DFT results

According to HSE06, an isolated sheet of ordered Sn$_{0.5}$Si$_{0.5}$S$_{0.5}$Se$_{1.5}$ (keeping the SnGeSSe$_{3}$ lattice) (remark: doubtful) has an ionization potential of 6.54 eV.
At the r2SCAN+rVV10 level, zincblende SnC shows a volume of 16.0 Å3/atom.
According to LDA, YPtCu$_{4}$ in F$\bar{4}$3m has a density of states N(E) averaged over approximately E$_{F}$ ± 0.2 eV of 0.589 states/eV per atom.
According to LDA, AlB$_{3}$N$_{4}$ in P$\bar{6}$m2 (at 2 GPa) has a calculated E$_{g}$^dir of 2.060 eV.